| crystal | space group | functional | linear pressure coefficient of E_g [meV/GPa] | calculated dE_g/d ln V [eV] | calculated slope of the minimum direct gap vs. ln(V/V_0) [eV] | bulk modulus −V(∂P/∂V) [GPa] |
|---|---|---|---|---|---|---|
| NaSn | I4₁/acd | r2SCAN | -48.4 | 0.93 | 1.17 | 19.3 |